According to B3LYP-D4/C-PCM with 12 explicit outer waters, Cr(C3H2O4)(H2O)4⁺ (aq) (octahedral, quartet, ligand bound by 2 carboxyl O; ligand, in any protonation state: malonate) has a dav(Cr–O_carboxyl) of 1.948 Å, an average Cr–OH₂ bond length of 2.011 Å, a number of hydrogen bonds donated to outer-sphere water molecules of 8 and a nHB accepted from outer-shell waters of 4.